{"compound": "amorphous indium gallium zinc oxide with an atomic ratio of In:Ga:Zn = 2:1:2", "system": "O atom (bonded to 2 In and 2 Ga; 2.43 Å from the defect) at an O vacancy (charge 0; the missing O was bonded to 1 In and 2 Ga; nearest metals Ga at 1.2 Å, In at 1.9 Å, Ga at 2.1 Å, Ga at 3.3 Å and Zn at 3.4 Å)", "method": "LAK on r2SCAN geometries", "remark": "such values missed their lab check; a learned potential made the glass; it may ionize in a larger cell", "¹⁷O quadrupole coupling constant (C_Q) [MHz]": -3.30}
{"compound": "a-SiO2 with a surface OH coverage of 4.1 per nm²", "system": "(2,4-dimethylpentadienyl)(ethylcyclopentadienyl)ruthenium adsorbed on a full inhibitor layer of (dimethylamino)trimethylsilane (bound by SiMe3(NMe2) + H* → SiC3H9* + C2H7N; 2.8 per nm²), in-plane cell area 1.45 nm²", "method": "r2SCAN+rVV10", "remark": "one patch of a glass that a learned potential made; the slab has a lower form", "nearest-neighbour distance from the molecule's C to inhibitor H [angstrom]": 2.58, "vertical position of the precursor's Ru atom relative to the topmost non-hydrogen atom of the unperturbed layer, positive above [angstrom]": 1.8, "sum of the Bader net atomic charges over the adsorbed molecule [e]": 0.01}
{"compound": "clean (0001) facet of Co", "system": "reaction HfCp(OMe)3 → C8H13HfO3* + H* (by C-H scission; HfCp(OMe)3 = (cyclopentadienyl)trimethoxohafnium), 10 Pa gas pressure, 0.84 nm² cell", "method": "transition-state theory on rev-vdW-DF2//r2SCAN+rVV10", "remark": "this method missed its lab check on sticking probabilities; crowded by its periodic images", "k_B T² d ln k/dT for the reaction from the adsorbed state at 250 °C [eV]": 0.46, "log10 k_fwd (k_fwd in s⁻¹, adsorbed reactant) at 250 °C": 8.6, "log10(k_rev/s⁻¹) at 250 °C": 5.5, "log10 of the reaction probability per impingement at T = 250 °C": 0.0}
{"compound": "amorphous In2O3", "system": "mean spectrum of 32 random O atoms, defect-free, 1 eV broadening, energy scale calibrated to ZnO's measured peak", "method": "r2SCAN with a full core hole", "remark": "not checked against measurements; a learned potential made the glass", "O K-edge absorption cross section at the 1st of 2 peaks [Mb]": 1.01, "O K-edge absorption cross section at the 2nd of 2 peaks [Mb]": 0.74}